Computed values

DFT-PBEsol predicts that the (100) face of PuPd2Si2 (No. 139) (8.1 Å film) (remark: not the ground state) has an average distance from each atom to its closest neighbor of 2.508 Å, a slab thickness between the outermost nuclei of 6.211 Å and a smallest interatomic separation of 2.325 Å.